{"compound": "melt-quenched amorphous InGaZnO4 (quench rate 270 K/ps)", "system": "O atom (bonded to 3 In and 1 Zn; 3.07 Å from the defect) at an O vacancy holding two H (charge 0; as two H on metals; the missing O was bonded to 2 In and 2 Zn; nearest metals Zn at 1.8 Å, Zn at 2.0 Å, In at 2.2 Å, Ga at 3.4 Å and Ga at 3.5 Å)", "method": "HSE06 on r2SCAN geometries", "remark": "such values missed their lab check; a learned potential made the glass; includes a lasting rearrangement of the glass", "¹⁷O C_Q [MHz]": 2.92}